Relaxed structures from a DFT study of an ordered monolayer of the carboxylic acid C9H18O2 (R-COOH → RCOO* + H*, R = octyl, H* on a surface anion) on bare GaN(10-10)

They can include metastable forms, forms that only their symmetry keeps from distorting, and reference structures, such as a clean host or a free molecule. Many lattices were held, and may come from another functional. Learned potentials proposed many of the starting structures, and made any amorphous part.

A slab (18 C, 24 Ga, 36 H, 24 N and 4 O atoms), relaxed in rev-vdW-DF2 with the first 24 atoms held:
106
Lattice="8.3763 4.5474 0 -2.4687 4.5474 0 0 0 42" pbc="T T F"
N 0.464 2.475 1
N 3.256 3.991 1
N 6.048 5.507 1
Ga 1.319 0.9 1.248
Ga 4.111 2.416 1.248
Ga 6.903 3.932 1.248
Ga -1.228 2.262 1.797
Ga 1.564 3.777 1.797
Ga 4.356 5.293 1.797
N -2.155 3.97 1.881
N 0.637 5.486 1.881
N 3.429 7.002 1.881
N -0.935 1.723 3.729
N 1.857 3.239 3.729
N 4.649 4.754 3.729
Ga -0.011 0.02 3.779
Ga 2.781 1.536 3.779
Ga 5.573 3.052 3.779
Ga 0.163 3.03 4.622
Ga 2.955 4.546 4.622
N -0.769 4.747 4.649
Ga 5.747 6.062 4.622
N 2.023 6.263 4.649
N 4.815 7.778 4.649
Ga 1.39 0.757 6.517
Ga 4.186 2.281 6.507
N 0.45 2.47 6.486
Ga 6.984 3.799 6.517
N 3.265 4 6.486
N 6.042 5.511 6.51
Ga -1.237 2.282 7.445
Ga 1.552 3.792 7.383
Ga 4.347 5.302 7.434
N 0.637 5.513 7.415
N 6.198 8.542 7.447
N 3.417 7.023 7.451
N 1.863 3.217 9.21
Ga 0.063 0.044 9.338
N -0.928 1.723 9.319
Ga 5.588 3.039 9.287
N 4.639 4.737 9.331
Ga 0.266 6.028 9.288
Ga 0.145 3.135 10.129
Ga 2.907 4.51 10.151
N -0.756 4.76 10.21
Ga 5.75 6.078 10.212
N 2.035 6.229 10.176
N 4.83 7.775 10.175
H 4.648 8.071 11.148
H 1.891 6.529 11.151
O 2.913 3.608 11.901
O 6.173 5.417 11.938
O 0.794 2.755 11.971
C 1.973 2.884 12.422
O 4.202 6.128 12.793
C 5.258 5.488 12.9
H -0.641 4.686 13.152
H 3.424 2.031 13.722
C 2.329 2.172 13.702
H 5.88 3.65 13.715
H 0.503 1.026 13.91
C -0.876 5.403 13.958
C 5.649 4.661 14.103
H 2.104 2.887 14.52
H 6.619 5.047 14.469
H 3.62 4.464 14.803
H -0.778 2.735 14.931
C 4.631 4.569 15.233
C -0.476 4.843 15.323
H 0.629 4.755 15.371
H 2.52 7.01 15.503
H 6.18 8.096 15.607
C -1.092 3.49 15.678
H 4.612 5.505 15.819
H 1.722 1.03 16.11
C 4.958 3.374 16.131
H 5.985 3.488 16.53
H 7.491 5.451 16.818
H 2.961 3.057 16.907
C -0.687 3.043 17.085
H 0.419 3.017 17.15
C 3.997 3.143 17.293
H 1.892 5.565 17.39
H 6.027 6.243 17.421
C 7.131 6.235 17.514
H -1.01 3.815 17.812
H 3.995 4.022 17.966
C 1.878 6.429 18.083
H 2.911 6.518 18.474
H 4.931 8.238 18.689
H 2.361 1.502 18.835
C 7.515 5.856 18.946
H 0.239 1.347 19.045
C 0.922 6.13 19.235
H 1.305 4.006 19.276
H 5.911 4.425 19.33
C 7.013 4.474 19.363
H 7.123 6.621 19.641
H 3.375 2.435 19.94
C 1.266 4.847 19.992
H 7.328 4.221 20.388
H 2.284 4.936 20.414
H -0.75 4.413 20.702
C 0.27 4.526 21.106
H 0.529 3.59 21.626
H 0.241 5.333 21.857

A slab (18 C, 24 Ga, 36 H, 24 N and 4 O atoms), relaxed in rev-vdW-DF2 with the first 24 atoms held:
106
Lattice="-8.053 1.5158 0 -0.3234 -6.0632 0 0 0 42" pbc="T T F"
N -2.652 -5.104 1
N -7.912 -2.072 1
N -5.12 -0.557 1
Ga -7.057 -3.647 1.248
Ga -4.265 -2.131 1.248
Ga -1.473 -0.616 1.248
Ga -1.551 -3.802 1.797
Ga -6.812 -0.77 1.797
Ga -4.02 0.746 1.797
N -5.271 -3.609 1.881
N -2.479 -2.093 1.881
N -7.74 0.939 1.881
N -1.259 -4.341 3.729
N -6.519 -1.309 3.729
N -3.727 0.207 3.729
Ga -0.334 -6.043 3.779
Ga -5.595 -3.012 3.779
Ga -2.803 -1.496 3.779
Ga -2.953 -4.549 4.622
N -6.677 -4.348 4.649
N -3.885 -2.832 4.649
Ga -8.214 -1.517 4.622
N -1.093 -1.316 4.649
Ga -5.422 -0.001 4.622
N -2.647 -5.096 6.487
Ga -6.984 -3.78 6.513
Ga -4.189 -2.27 6.518
N -7.917 -2.065 6.508
Ga -1.4 -0.752 6.512
N -5.129 -0.557 6.487
Ga -4.356 -5.296 7.392
Ga -1.566 -3.783 7.431
N -5.297 -3.581 7.437
N -2.481 -2.065 7.43
Ga -6.814 -0.758 7.435
N -7.75 0.961 7.447
N -3.718 0.194 9.218
Ga -0.337 -6.047 9.283
N -1.265 -4.352 9.312
Ga -5.524 -3 9.327
Ga -2.838 -1.543 9.308
N -6.504 -1.304 9.325
Ga -3.038 -4.475 10.125
N -6.669 -4.362 10.175
Ga -0.162 -3.028 10.197
N -3.881 -2.817 10.215
N -1.087 -1.332 10.165
Ga -5.377 0.023 10.157
H -6.841 -4.053 11.145
H -1.197 -1.073 11.16
O -3.051 -5.325 11.925
O -7.959 -2.258 11.935
O -4.829 -0.172 12.017
C -3.684 0.125 12.52
C -0.227 -3.073 13.015
O -0.421 -1.848 13.011
H -7.548 -4.249 13.653
H -3.25 -2.391 13.673
C -3.447 -0.251 13.955
H -1.471 -4.298 14.147
H -4.87 -1.875 14.18
H -2.388 -0.053 14.176
C -0.441 -3.904 14.261
C -3.792 -1.693 14.337
C -7.555 -3.57 14.522
H -4.057 0.442 14.566
H -6.521 -3.203 14.664
H -0.46 -3.217 15.122
H -6.677 -0.134 15.338
H -0.663 -0.173 15.567
H -3.026 -4.05 15.684
C -8.021 -4.334 15.763
C -3.4 -1.926 15.798
H -2.333 -1.659 15.922
H -4.668 -3.636 16.191
C -6.814 0.557 16.192
C -3.606 -3.348 16.309
H -3.962 -1.221 16.44
H -5.806 0.924 16.463
H -8.121 -3.631 16.613
H -0.361 -2.097 17.083
H -6.325 -2.042 17.098
C -7.421 -0.192 17.38
H -2.593 -5.593 17.669
C -3.191 -3.515 17.771
H -2.156 -3.145 17.896
C -6.578 -1.345 17.923
H -3.965 0.711 18.1
H -7.619 0.528 18.2
C -3.269 -4.956 18.273
H -5.613 -0.955 18.3
H -3.819 -2.865 18.406
H -8.235 -2.525 18.632
H -6.148 -3.966 18.857
C -7.291 -2.115 19.036
C -6.462 -3.25 19.635
H -1.944 -1.128 19.648
C -2.92 -5.11 19.755
H -7.587 -1.408 19.834
H -1.913 -4.693 19.938
H -5.55 -2.864 20.119
H -3.653 -0.927 20.094
C -2.644 -0.501 20.226
H -3.616 -4.499 20.358
H -7.032 -3.809 20.395
H -2.38 -0.593 21.291

A slab (18 C, 24 Ga, 36 H, 24 N and 4 O atoms), relaxed in rev-vdW-DF2 with the first 24 atoms held:
106
Lattice="-8.053 1.5158 0 -0.3234 -6.0632 0 0 0 42" pbc="T T F"
N -2.652 -5.104 1
N -7.912 -2.072 1
N -5.12 -0.557 1
Ga -7.057 -3.647 1.248
Ga -4.265 -2.131 1.248
Ga -1.473 -0.616 1.248
Ga -1.551 -3.802 1.797
Ga -6.812 -0.77 1.797
Ga -4.02 0.746 1.797
N -5.271 -3.609 1.881
N -2.479 -2.093 1.881
N -7.74 0.939 1.881
N -1.259 -4.341 3.729
N -6.519 -1.309 3.729
N -3.727 0.207 3.729
Ga -0.334 -6.043 3.779
Ga -5.595 -3.012 3.779
Ga -2.803 -1.496 3.779
Ga -2.953 -4.549 4.622
N -6.677 -4.348 4.649
N -3.885 -2.832 4.649
Ga -8.214 -1.517 4.622
N -1.093 -1.316 4.649
Ga -5.422 -0.001 4.622
N -2.65 -5.089 6.508
Ga -6.985 -3.78 6.504
Ga -4.183 -2.273 6.52
N -7.924 -2.07 6.485
Ga -1.408 -0.747 6.512
N -5.117 -0.554 6.494
Ga -4.347 -5.305 7.435
Ga -1.555 -3.77 7.443
N -5.292 -3.596 7.417
Ga -6.828 -0.759 7.399
N -7.755 0.965 7.428
N -2.483 -2.055 7.451
N -6.551 -1.322 9.24
Ga -0.341 -6.037 9.256
N -1.242 -4.334 9.321
Ga -5.538 -2.999 9.279
Ga -2.839 -1.554 9.349
N -3.716 0.194 9.318
N -6.667 -4.366 10.128
Ga -5.45 -0.012 10.104
Ga -3.004 -4.456 10.186
N -3.922 -2.824 10.213
N -1.059 -1.311 10.185
Ga -0.165 -3.028 10.266
H -6.799 -4.068 11.104
H -1.272 -1.001 11.145
O -7.095 -2.09 11.911
O -2.63 -5.146 12.012
O -5.494 -0.478 11.998
O -1.534 -3.19 12.126
C -6.074 -1.536 12.437
C -2.005 -4.215 12.677
H -4.735 -2.904 13.25
C -5.476 -2.189 13.662
H -4.052 -0.622 14.041
C -1.876 -4.377 14.177
H -6.259 -2.783 14.165
H -1.111 -5.157 14.366
H -2.167 -2.265 14.439
H -2.822 -4.792 14.565
H -0.492 -2.762 14.56
C -4.792 -1.207 14.615
H -6.38 0.278 14.595
C -1.515 -3.054 14.854
C -5.761 -0.265 15.337
H -4.231 -1.787 15.369
H -4.714 -4.679 15.588
H -6.463 -0.862 15.952
C -5.032 0.746 16.226
H -6.964 -3.873 16.397
C -1.643 -3.058 16.375
H -2.286 -1.004 16.493
H -0.541 -1.209 16.622
H -2.624 -3.476 16.671
H -0.886 -3.729 16.825
C -1.505 -1.645 16.947
H -4.341 0.203 16.901
C -6.269 -4.422 17.064
H -4.836 -2.812 17.274
H -6.581 1.013 17.717
C -5.493 -3.422 17.925
H -7.057 -1.942 18.062
C -1.615 -1.561 18.469
H -1.119 -5.623 18.594
H -4.814 -3.976 18.604
H -2.558 0.383 18.559
C -6.381 -2.488 18.747
H -2.522 -2.102 18.803
H -0.76 -2.089 18.934
H -4.936 -0.864 18.947
C -1.667 -0.122 18.982
H -7.036 -3.09 19.405
C -5.587 -1.486 19.585
H -6.251 -0.809 20.147
H -4.941 -2.002 20.315
C -1.703 -0.013 20.506
H -3.059 -4.158 20.618
H -1.288 -4.025 20.641
H -2.553 -0.605 20.893
H -0.791 -0.481 20.924
C -2.137 -4.632 20.996
H -2.157 -4.574 22.095

A slab (9 C, 16 Ga, 18 H, 16 N and 2 O atoms), relaxed in rev-vdW-DF2 with the first 16 atoms held:
61
Lattice="0.3234 6.0632 0 -5.2608 3.0316 0 0 0 42" pbc="T T F"
N -4.797 5.507 1
N -2.005 7.022 1
Ga -3.942 3.932 1.248
Ga -1.15 5.448 1.248
Ga -1.228 2.262 1.797
Ga -3.697 6.809 1.797
N -2.155 3.97 1.881
N -4.624 8.518 1.881
N -0.935 1.723 3.729
N -3.404 6.27 3.729
Ga -0.011 0.02 3.779
Ga -2.48 4.567 3.779
N -3.561 3.231 4.649
N -0.769 4.747 4.649
Ga -5.098 6.062 4.622
Ga -2.306 7.578 4.622
Ga -3.869 3.798 6.514
Ga -1.073 5.309 6.517
N -4.796 5.516 6.493
N -2.014 7.021 6.496
Ga -1.242 2.288 7.394
N -2.18 4.003 7.441
Ga -3.707 6.82 7.438
N -4.625 8.538 7.431
N -0.925 1.709 9.225
Ga -2.414 4.582 9.329
Ga 0.276 6.03 9.297
N -3.408 6.262 9.355
Ga -2.607 1.553 10.12
Ga 0.075 3.097 10.15
N -3.559 3.224 10.152
N -0.765 4.76 10.235
H -3.706 3.517 11.127
O -5.145 5.128 11.928
O -2.045 1.373 11.983
C -0.832 1.375 12.404
H -1.389 4.869 12.899
H -4.787 3.022 13.341
C -0.505 0.455 13.558
C -1.253 5.461 13.823
H -2.22 5.962 14.014
H -0.336 1.091 14.449
H -2.206 2.906 14.425
H 0.028 3.996 14.782
C -0.909 4.547 14.997
C -2.03 3.553 15.308
H -2.975 4.112 15.459
H -0.706 5.157 15.9
H -2.722 7.107 15.956
H -0.807 2.135 16.403
C -1.76 2.686 16.538
C -2.882 1.692 16.839
H -3.83 2.245 16.987
H -1.604 3.34 17.417
H -3.555 5.203 17.471
H -1.333 6.342 17.925
C -2.29 6.88 18.064
C -3.412 5.876 18.333
H -4.371 6.391 18.51
H -2.471 1.464 18.949
H -3.198 5.251 19.214

A slab (9 C, 16 Ga, 18 H, 16 N and 2 O atoms), relaxed in rev-vdW-DF2 with the first 16 atoms held:
61
Lattice="5.5842 3.0316 0 -2.4687 4.5474 0 0 0 42" pbc="T T F"
N 0.464 2.475 1
N 3.256 3.991 1
Ga 1.319 0.9 1.248
Ga 4.111 2.416 1.248
Ga -1.228 2.262 1.797
Ga 1.564 3.777 1.797
N -2.155 3.97 1.881
N 0.637 5.486 1.881
N -0.935 1.723 3.729
N 1.857 3.239 3.729
Ga -0.011 0.02 3.779
Ga 2.781 1.536 3.779
Ga 0.163 3.03 4.622
Ga 2.955 4.546 4.622
N -0.769 4.747 4.649
N 2.023 6.263 4.649
Ga 1.401 0.762 6.519
Ga 4.178 2.279 6.512
N 0.476 2.484 6.497
N 3.241 3.99 6.492
Ga 1.556 3.798 7.446
Ga 4.346 5.311 7.382
N 3.407 7.019 7.417
N 0.631 5.519 7.453
N -0.925 1.709 9.217
Ga 0.053 0.029 9.285
Ga 0.266 6.03 9.34
N 1.864 3.232 9.359
Ga 0.073 3.108 10.124
Ga 2.994 4.573 10.136
N -0.79 4.752 10.211
N 2.038 6.246 10.179
H 1.882 6.543 11.152
O -0.005 2.359 11.97
O 3.662 4.148 11.952
C -0.781 1.476 12.448
H -0.912 4.651 12.944
C -0.34 0.785 13.717
C 1.182 0.655 13.824
H 1.635 1.66 13.761
H 4.744 2.833 13.767
H 1.015 3.734 14.353
H -0.741 1.372 14.567
C -0.852 4.519 15.116
H 1.155 5.324 15.109
H -1.345 3.53 15.201
C 0.663 4.337 15.211
H 2.937 2.799 15.812
H -1.206 5.104 15.987
C 1.101 3.692 16.525
H 3.133 4.432 16.461
H 0.581 2.721 16.648
C 2.609 3.47 16.629
H 2.437 6.532 17.277
H 0.765 4.322 17.371
H 5.102 3.619 17.949
C 3.046 2.89 17.974
H 2.515 1.934 18.146
C 4.555 2.668 18.068
H 2.717 3.57 18.782
H 2.376 6.783 19.038

A slab (9 C, 16 Ga, 18 H, 16 N and 2 O atoms), relaxed in rev-vdW-DF2 with the first 16 atoms held:
61
Lattice="5.5842 3.0316 0 -2.4687 4.5474 0 0 0 42" pbc="T T F"
N 0.464 2.475 1
N 3.256 3.991 1
Ga 1.319 0.9 1.248
Ga 4.111 2.416 1.248
Ga -1.228 2.262 1.797
Ga 1.564 3.777 1.797
N -2.155 3.97 1.881
N 0.637 5.486 1.881
N -0.935 1.723 3.729
N 1.857 3.239 3.729
Ga -0.011 0.02 3.779
Ga 2.781 1.536 3.779
Ga 0.163 3.03 4.622
Ga 2.955 4.546 4.622
N -0.769 4.747 4.649
N 2.023 6.263 4.649
Ga 1.397 0.769 6.513
Ga 4.183 2.272 6.517
N 0.472 2.488 6.495
N 3.241 3.985 6.494
Ga 1.554 3.798 7.447
N -2.16 3.998 7.417
Ga 4.343 5.31 7.384
N 0.614 5.511 7.453
N 4.646 4.734 9.219
Ga 5.527 3.001 9.287
Ga 0.388 6.097 9.339
N 1.864 3.233 9.361
Ga 0.115 3.018 10.111
N -0.765 4.731 10.161
Ga 2.94 4.659 10.154
N 2.032 6.282 10.223
H -0.92 5.015 11.137
O 0.08 2.269 11.935
O 3.618 4.284 12.011
C -0.808 1.496 12.47
H -1.118 4.341 13.109
H 1.661 1.451 13.647
C -0.413 0.848 13.781
H 4.555 2.974 13.904
C -1.385 5.086 13.881
H 0.83 3.565 14.532
H -0.708 1.546 14.588
H 1.088 5.216 15.09
C -0.964 4.552 15.247
C 0.54 4.281 15.324
H -1.522 3.622 15.477
H 1.22 0.729 16.033
H 2.792 2.784 15.99
H 3.035 4.447 16.534
C 0.99 3.759 16.688
C 2.495 3.509 16.773
H 0.448 2.821 16.92
H 2.316 6.591 17.435
H 0.693 4.48 17.474
H 5.018 3.699 18.041
C 2.954 3 18.14
C 4.462 2.761 18.208
H 2.415 2.062 18.376
H 2.655 3.727 18.917
H 2.301 6.908 19.187

A slab (18 C, 40 Ga, 36 H, 40 N and 4 O atoms), relaxed in rev-vdW-DF2 with the first 40 atoms held:
138
Lattice="-13.6372 -1.5158 0 -0.3234 -6.0632 0 0 0 42" pbc="T T F"
N -5.444 -6.62 1
N -13.497 -5.104 1
N -2.652 -5.104 1
N -10.705 -3.588 1
N -7.912 -2.072 1
Ga -12.642 -6.679 1.248
Ga -9.85 -5.163 1.248
Ga -7.057 -3.647 1.248
Ga -4.265 -2.131 1.248
Ga -1.473 -0.616 1.248
Ga -4.343 -5.317 1.797
Ga -12.396 -3.802 1.797
Ga -1.551 -3.802 1.797
Ga -9.604 -2.286 1.797
Ga -6.812 -0.77 1.797
N -10.855 -6.64 1.881
N -8.063 -5.125 1.881
N -5.271 -3.609 1.881
N -13.324 -2.093 1.881
N -2.479 -2.093 1.881
N -4.051 -5.856 3.729
N -12.104 -4.341 3.729
N -1.259 -4.341 3.729
N -9.312 -2.825 3.729
N -6.519 -1.309 3.729
Ga -11.179 -6.043 3.779
Ga -0.334 -6.043 3.779
Ga -8.387 -4.527 3.779
Ga -5.595 -3.012 3.779
Ga -2.803 -1.496 3.779
N -12.261 -7.38 4.649
Ga -5.745 -6.065 4.622
N -9.469 -5.864 4.649
Ga -2.953 -4.549 4.622
N -6.677 -4.348 4.649
Ga -11.006 -3.033 4.622
Ga -0.161 -3.033 4.622
N -3.885 -2.832 4.649
Ga -8.214 -1.517 4.622
N -1.093 -1.316 4.649
Ga -12.571 -6.814 6.511
N -5.449 -6.613 6.488
Ga -9.763 -5.315 6.528
N -13.505 -5.102 6.49
N -2.645 -5.099 6.49
Ga -6.985 -3.786 6.526
N -10.702 -3.598 6.487
Ga -4.194 -2.265 6.512
N -7.912 -2.062 6.519
Ga -1.398 -0.756 6.514
Ga -7.135 -6.791 7.428
N -10.875 -6.64 7.432
Ga -4.356 -5.287 7.388
Ga -12.411 -3.778 7.387
Ga -1.558 -3.787 7.426
N -5.282 -3.569 7.438
Ga -9.621 -2.292 7.417
N -13.335 -2.057 7.439
N -2.495 -2.08 7.423
N -8.078 -5.088 7.46
N -4.04 -5.867 9.215
N -12.106 -4.362 9.218
Ga -11.14 -6.046 9.292
N -1.25 -4.343 9.333
Ga -5.641 -3.064 9.327
N -9.324 -2.861 9.344
Ga -2.743 -1.488 9.288
N -6.483 -1.308 9.345
Ga -0.059 -0.025 9.325
Ga -8.338 -4.564 9.42
Ga -8.282 -1.387 9.97
Ga -2.991 -4.543 10.11
Ga -11.061 -3.061 10.146
Ga -0.191 -2.917 10.116
N -3.874 -2.837 10.143
N -9.491 -5.865 10.207
Ga -5.734 -5.946 10.16
N -11.933 -1.337 10.167
N -1.113 -1.303 10.224
N -6.663 -4.335 10.266
H -12.419 -7.107 11.141
H -4.04 -2.553 11.118
O -4.868 -6.545 11.914
O -13.127 -4.943 11.918
O -3.097 -5.115 11.97
O -11.248 -3.64 12.015
C -3.751 -6.135 12.391
H -10.142 -6.49 12.541
C -12.099 -4.463 12.513
H -7.927 -2.613 12.765
H -2.658 -1.883 13.139
H -0.766 -0.313 13.229
H -7.889 -6.202 13.302
H -5.654 -2.082 13.515
C -2.819 -0.858 13.529
C -9.998 -6.555 13.637
H -6.094 -4.537 13.598
C -7.794 -2.245 13.805
C -8.526 -6.843 13.941
C -11.891 -4.871 13.949
H -9.782 -4.429 13.963
H -10.307 -1.323 14.002
C -1.507 -0.278 14.049
H -12.592 -5.686 14.18
H -1.969 -5.273 14.288
C -10.448 -5.247 14.284
C -6.356 -2.493 14.264
H -3.579 -0.96 14.323
H -8.477 -2.854 14.427
H -12.194 -3.997 14.55
C -6.03 -3.96 14.538
H -3.851 -3.814 14.494
H -12.58 -1.924 14.819
H -8.312 -6.533 14.984
H -0.837 -2.083 15.051
H -6.802 -4.38 15.211
C -4.654 -4.131 15.18
H -6.185 -1.915 15.196
C -0.957 -1.005 15.277
H -10.35 -5.328 15.383
H -4.46 -5.176 15.467
C -13.247 -1.935 15.705
H -13.706 -6.934 15.98
H -10.576 -2.408 15.982
H -4.571 -3.518 16.095
H -1.68 -0.944 16.112
H -12.587 -3.759 16.679
C -12.534 -2.665 16.847
H -8.329 -2.844 17.043
C -11.067 -2.248 16.962
H -11.33 -7.222 17.153
H -13.061 -2.482 17.802
H -10.371 -4.083 17.865
C -10.269 -2.994 18.031
C -8.788 -2.609 18.018
H -8.66 -1.528 18.192
H -8.22 -3.143 18.794
H -10.703 -2.792 19.026

A slab (18 C, 40 Ga, 36 H, 40 N and 4 O atoms), relaxed in rev-vdW-DF2 with the first 40 atoms held:
138
Lattice="-13.6372 -1.5158 0 -0.3234 -6.0632 0 0 0 42" pbc="T T F"
N -5.444 -6.62 1
N -13.497 -5.104 1
N -2.652 -5.104 1
N -10.705 -3.588 1
N -7.912 -2.072 1
Ga -12.642 -6.679 1.248
Ga -9.85 -5.163 1.248
Ga -7.057 -3.647 1.248
Ga -4.265 -2.131 1.248
Ga -1.473 -0.616 1.248
Ga -4.343 -5.317 1.797
Ga -12.396 -3.802 1.797
Ga -1.551 -3.802 1.797
Ga -9.604 -2.286 1.797
Ga -6.812 -0.77 1.797
N -10.855 -6.64 1.881
N -8.063 -5.125 1.881
N -5.271 -3.609 1.881
N -13.324 -2.093 1.881
N -2.479 -2.093 1.881
N -4.051 -5.856 3.729
N -12.104 -4.341 3.729
N -1.259 -4.341 3.729
N -9.312 -2.825 3.729
N -6.519 -1.309 3.729
Ga -11.179 -6.043 3.779
Ga -0.334 -6.043 3.779
Ga -8.387 -4.527 3.779
Ga -5.595 -3.012 3.779
Ga -2.803 -1.496 3.779
N -12.261 -7.38 4.649
Ga -5.745 -6.065 4.622
N -9.469 -5.864 4.649
Ga -2.953 -4.549 4.622
N -6.677 -4.348 4.649
Ga -11.006 -3.033 4.622
Ga -0.161 -3.033 4.622
N -3.885 -2.832 4.649
Ga -8.214 -1.517 4.622
N -1.093 -1.316 4.649
Ga -12.569 -6.825 6.521
N -5.437 -6.609 6.495
Ga -9.775 -5.292 6.513
N -13.498 -5.106 6.487
N -2.665 -5.105 6.496
Ga -6.972 -3.793 6.518
N -10.711 -3.58 6.51
Ga -4.19 -2.269 6.515
N -7.909 -2.075 6.488
Ga -1.401 -0.754 6.521
Ga -7.138 -6.811 7.393
N -10.855 -6.606 7.437
N -8.085 -5.1 7.44
Ga -12.434 -3.782 7.408
Ga -1.568 -3.783 7.403
N -5.272 -3.589 7.44
Ga -9.604 -2.255 7.397
N -13.339 -2.069 7.426
N -2.508 -2.066 7.439
Ga -4.347 -5.307 7.451
N -1.249 -4.352 9.23
N -6.501 -1.327 9.227
Ga -11.22 -6.078 9.312
Ga -8.31 -4.523 9.321
N -12.121 -4.37 9.322
Ga -5.618 -3.072 9.314
N -9.285 -2.831 9.315
Ga -2.737 -1.489 9.329
N -4.052 -5.866 9.375
Ga -0.016 -0.016 9.355
Ga -11.093 -2.898 9.928
Ga -0.261 -2.957 10.144
Ga -8.18 -1.478 10.116
N -12.266 -7.376 10.177
Ga -5.83 -5.999 10.151
N -9.468 -5.865 10.165
Ga -2.902 -4.533 10.169
N -6.678 -4.337 10.241
N -3.874 -2.855 10.177
N -1.099 -1.299 10.217
H -4.028 -2.551 11.148
H -9.598 -5.61 11.154
O -2.296 -4.728 12.025
O -0.229 -3.744 11.972
O -7.708 -1.68 11.989
O -5.568 -0.866 11.977
C -1.134 -4.463 12.516
C -6.545 -1.499 12.51
H -12.025 -7.094 12.551
H -11.386 -3.544 12.553
H -0.121 -0.919 12.83
H -5.832 -4.03 12.898
H -9.962 -2.641 13.133
C -11.008 -2.906 13.384
H -4.427 -3.123 13.501
C -11.841 -1.623 13.471
C -5.469 -3.409 13.739
C -13.336 -1.862 13.677
C -0.814 -5.09 13.848
H -10.144 -5.556 13.911
C -6.333 -2.141 13.854
H -4.579 -5.963 14.157
H -11.784 -7.085 14.318
H -7.319 -2.406 14.262
H -1.762 -5.3 14.356
H -13.866 -5.892 14.452
H -5.849 -1.423 14.533
H -8.972 -4.418 14.594
H -13.508 -2.464 14.587
C -9.985 -4.842 14.744
C -11.025 -3.727 14.677
H -12.028 -4.169 14.824
H -3.466 -4.846 14.933
C -5.502 -4.216 15.04
C -4.453 -5.324 15.052
H -6.515 -4.641 15.178
H -3.233 -1.856 15.365
H -8.977 -1.443 15.364
H -10.866 -3.04 15.532
H -5.333 -3.541 15.902
H -8.03 -6.442 16.012
C -10.036 -5.59 16.079
H -2.057 -0.766 16.104
C -9.073 -6.771 16.153
C -4.436 -6.183 16.316
H -11.07 -5.945 16.251
C -3.054 -1.224 16.258
H -2.124 -3.862 16.548
H -5.11 -0.574 16.48
H -9.822 -4.877 16.897
H -8.81 -1.226 17.124
H -4.25 -5.54 17.198
H -0.933 -2.762 17.276
C -1.936 -3.2 17.409
C -3.003 -2.109 17.504
H -3.995 -2.57 17.666
H -1.911 -3.826 18.315
H -2.813 -1.477 18.39

A slab (18 C, 40 Ga, 36 H, 40 N and 4 O atoms), relaxed in rev-vdW-DF2 with the first 40 atoms held:
138
Lattice="-2.1454 10.6106 0 -8.053 1.5158 0 0 0 42" pbc="T T F"
N -2.328 0.959 1
N -7.589 3.991 1
N -4.797 5.507 1
N -2.005 7.022 1
N -7.266 10.054 1
Ga -6.734 2.416 1.248
Ga -3.942 3.932 1.248
Ga -1.15 5.448 1.248
Ga -6.411 8.479 1.248
Ga -3.619 9.995 1.248
Ga -1.228 2.262 1.797
Ga -6.489 5.293 1.797
Ga -3.697 6.809 1.797
Ga -8.957 9.841 1.797
Ga -6.165 11.357 1.797
N -4.948 2.455 1.881
N -2.155 3.97 1.881
N -7.416 7.002 1.881
N -4.624 8.518 1.881
N -9.885 11.549 1.881
N -0.935 1.723 3.729
N -6.196 4.754 3.729
N -3.404 6.27 3.729
N -8.665 9.302 3.729
N -5.873 10.818 3.729
Ga -0.011 0.02 3.779
Ga -5.272 3.052 3.779
Ga -2.48 4.567 3.779
Ga -7.74 7.599 3.779
Ga -4.948 9.115 3.779
Ga -2.63 1.514 4.622
N -6.354 1.715 4.649
N -3.561 3.231 4.649
Ga -7.89 4.546 4.622
Ga -5.098 6.062 4.622
N -8.822 6.263 4.649
Ga -2.306 7.578 4.622
N -6.03 7.778 4.649
N -3.238 9.294 4.649
Ga -7.567 10.609 4.622
N -2.328 0.961 6.485
Ga -6.652 2.277 6.52
Ga -3.877 3.803 6.51
N -7.572 4 6.499
N -4.819 5.509 6.495
Ga -9.115 6.82 6.524
N -2.006 7.019 6.485
Ga -6.34 8.33 6.525
Ga -3.545 9.856 6.511
N -7.264 10.061 6.511
Ga -4.017 0.779 7.407
Ga -1.23 2.287 7.384
N -2.18 3.985 7.412
Ga -3.718 6.827 7.388
N -4.633 8.552 7.432
Ga -8.973 9.838 7.409
N -9.898 11.558 7.428
N -4.954 2.49 7.455
Ga -6.503 5.324 7.466
N -7.433 7.035 7.458
N -0.913 1.712 9.219
N -3.41 6.251 9.218
Ga -8.012 1.544 9.289
Ga -5.306 3.03 9.342
Ga -2.414 4.579 9.277
Ga -4.999 9.043 9.314
N -8.669 9.267 9.322
N -5.838 10.811 9.319
N -6.189 4.752 9.384
Ga -7.709 7.538 9.42
Ga -7.633 10.727 9.957
Ga -2.583 1.551 10.122
Ga -7.978 4.628 10.147
Ga -2.356 7.567 10.11
N -3.235 9.289 10.145
N -6.356 1.709 10.202
N -3.542 3.213 10.167
Ga -5.107 6.172 10.172
N -8.855 6.266 10.218
N -6.026 7.791 10.257
H -3.684 3.528 11.137
H -3.401 9.538 11.13
O -4.248 5.609 11.946
O -2.015 1.185 11.97
O -8.075 3.825 11.997
O -2.467 7.036 11.976
H -9.607 11.537 12.287
C -0.912 1.577 12.528
C -3.164 6.067 12.452
H -7.943 9.823 12.686
H -8.849 6.209 12.913
H -7.241 11.429 12.992
C -9.37 11.31 13.341
C -7.974 10.691 13.378
H -8.716 7.816 13.607
C -2.648 5.447 13.728
H -2.061 9.057 13.697
H -6.574 2.709 13.804
C -1.121 5.311 13.768
H -3.146 4.473 13.866
C -0.677 1.121 13.95
C -7.35 1.997 14.138
H -7.069 5.154 14.137
H -6.207 8.649 14.073
H -1.477 0.421 14.23
H -5.434 10.218 14.264
H -0.777 2.013 14.592
H -2.993 6.092 14.559
C -6.163 9.534 14.737
C -7.527 10.219 14.762
H -6.567 6.649 14.915
C -7.225 5.772 15.041
C -8.687 6.223 15.086
H -7.19 1.82 15.216
H -5.226 3.973 15.187
H -8.286 9.526 15.178
H -1.269 3.838 15.343
H -4.338 7.546 15.435
H -7.484 11.08 15.456
H -3.522 9.103 15.689
H -8.836 6.946 15.913
H -3.504 2.347 16.108
C -4.303 8.434 16.088
C -5.665 9.124 16.123
C -5.373 4.43 16.184
H -4.653 5.268 16.242
C -6.8 4.974 16.275
H -7.498 4.124 16.411
H -6.409 8.451 16.591
H -5.615 10.018 16.772
C -3.627 2.818 17.1
H -3.982 8.105 17.089
H -5.777 2.576 17.212
H -2.862 3.606 17.189
H -6.907 5.596 17.185
C -5.034 3.395 17.256
H -3.411 2.054 17.863
H -5.143 3.85 18.258
